Compound	Space group	System	Functional	Magnetic moment per atom [μB per atom]
Gadox (Gd2O2S)	-	(11-20) slab, 5.7 Å thick film	HSE03	2.80
Ga3Co7	C2/m, monoclinic	-	r²SCAN	1.08
Zn2Ni6Pt	C2/m, monoclinic	-	BEEF-vdW	0.23
USb	Fm-3m	(001) surface, 15.2 Å film	PBEsol+SOC	1.11
Ni3CoRh8Mo4	Cm, monoclinic	-	PBEsol	0.02
Ni4MnGe(100) surface	C2/m, monoclinic	11.2 Å thick film	PBEsol	0.64
SnVGe	P3_212, trigonal	-	MGGAC	0.33
NiCo3Fe12	Pm-3m, cubic	-	r²SCAN	2.41